Calculated properties

According to MACE-MPA-0 (machine-learned potential), Fe7Mn (No. 65) has a lowest zone-center optical phonon frequency (negative if imaginary) of 54.99 cm⁻¹. According to MACE-MPA-0 (machine-learned potential), PuGe2 (No. 191) (remark: not the ground state) has a lowest zone-center optical phonon frequency (negative if imaginary) of -33.10 cm⁻¹.